Computed values

According to HSE06, Ga2SiSe in I-42d (+1.5% shear, axes [100] and [001]) (remark: doubtful: two programs disagree under PBEsol) has a minimum first-shell coordination distance d_min of Ga of 2.381 Å.